Within r2SCAN+rVV10 shifted to the HSE06 gap, AuTlI6 (space group P-1) is found to have a long-wavelength refractive index of 2.89, an ε_∞ of 8.33, a refractive index at 589 nm of 3.61, an optical anisotropy Δn in the long-wavelength limit of 0.651, a Δn at 589 nm of 1.589 and a photon energy hν at the 1 per micron onset of direct absorption of 1.61 eV.
Within r2SCAN+rVV10 shifted to the HSE06 gap, NpBa2K3Se6 (space group C2/m) is found to have a long-wavelength refractive index of 2.38, an ε_∞ of 5.65, a refractive index at 589 nm of 2.20, an optical anisotropy Δn in the long-wavelength limit of 0.141, a Δn at 589 nm of 0.177 and a photon energy hν at the 1 per micron onset of direct absorption of 1.25 eV.
Within r2SCAN+U shifted to the HSE06 gap, GaCoTeO6 (space group P42nm) is found to have a long-wavelength refractive index of 2.13, an ε_∞ of 4.56, a refractive index at 589 nm of 2.20, an optical anisotropy Δn in the long-wavelength limit of 0.149, a Δn at 589 nm of 0.159 and a V_d of 23.
Within r2SCAN shifted to the HSE06 gap, NbDyO4 (space group C2/c) is found to have a long-wavelength refractive index of 2.10, an ε_∞ of 4.41, a refractive index at 589 nm of 2.14, an optical anisotropy Δn in the long-wavelength limit of 0.110, a Δn at 589 nm of 0.120 and a V_d of 37.
Within r2SCAN+rVV10 shifted to the HSE06 gap, MgCa3Br2Cl6 (space group C2/m) is found to have a long-wavelength refractive index of 1.71, an ε_∞ of 2.93, a refractive index at 589 nm of 1.73, an optical anisotropy Δn in the long-wavelength limit of 0.030, a Δn at 589 nm of 0.033 and a V_d of 43.
Within r2SCAN shifted to the HSE06 gap+SOC, GaPbTlF6 (space group P312) is found to have a long-wavelength refractive index of 1.64, an ε_∞ of 2.68, a refractive index at 589 nm of 1.67, an optical anisotropy Δn in the long-wavelength limit of 0.034, a Δn at 589 nm of 0.034 and a V_d of 32.
Within r2SCAN shifted to the HSE06 gap, rhombohedral UCaO4 is found to have a long-wavelength refractive index of 2.26, an ε_∞ of 5.10, a refractive index at 589 nm of 2.36, an optical anisotropy Δn in the long-wavelength limit of 0.005, a Δn at 589 nm of 0.055 and a V_d of 17.
C18H24Cl2N4O2 (space group P-1) was studied in r2SCAN+rVV10 shifted to the HSE06 gap, where its long-wavelength refractive index equals 1.77, its ε_∞ equals 3.12, its refractive index at 589 nm equals 1.81, its optical anisotropy Δn in the long-wavelength limit equals 0.356, its Δn at 589 nm equals 0.405 and its V_d equals 25.